{"compound": "Fe3NiP2", "space_group": "Pmn21", "system": "(100) surface, 5.3 Å film", "method": "DFT-PBEsol", "work function Φ [eV]": 4.80}
{"compound": "L12 Fe3Pt", "system": "(111)-oriented surface, 4.3 Å thick", "method": "DFT-PBEsol", "work function Φ [eV]": 4.86}